First-principles data

When SI2 (sulfur diiodide) (P42/mnm) (constrained to the SeI2 lattice) is calculated with r2SCAN+D3(BJ), the K0 is 6 GPa.

When TiNb7N8 (Cmmm) is calculated with PET-OMAD-S (machine-learned potential), the K0 is 307 GPa.

When ordered Sc0.5Al0.25Ga0.25N (Cm) is calculated with PBEsol, the K0 is 216 GPa.

We ran MACE-MPA-0 (machine-learned potential) on ScTaO4 (scandium tantalate) (Cmmm) and found that its K0 is 187 GPa.